Simulation summary

Compound; System; Theory; Remark; Shortest Cu-Cu bond distance [Å]; Longest Cu–Cu bond length [Å]; d(Cu–Cl_ads) [Å]
clean (100) surface of copper; "surface Cu atom (bonded to 8 Cu, and to Cl of the adsorbate; 0.1 Å above the adsorbate-free surface's top heavy atom; one of 6 alike) beside reacted SiCl4 (split into Cl3Si (on Cu) and Cl (on Cu)), coverage 0.99 per nm²"; r2SCAN+rVV10; other products may be lower; 2.52; 2.56; 2.53